Calculated properties

crystal; case; method; remark; solution energy (taking up bixbyite Y2O3 and giving off monoclinic HfO2) [eV per Y]
isolated slab with 6 metal-atom layers built from bulk P21/c Hf0.5Zr0.5O2 in the (-111) orientation; 2×1 cell with Hf and Zr in alternating planes, unpassivated surfaces, 2 Y replacing Hf and 1 O vacancy per 88-Å² cell, dopants centrally placed; one-shot HSE06 on r2SCAN+rVV10 orbitals and geometries; not checked against measurements; 0.714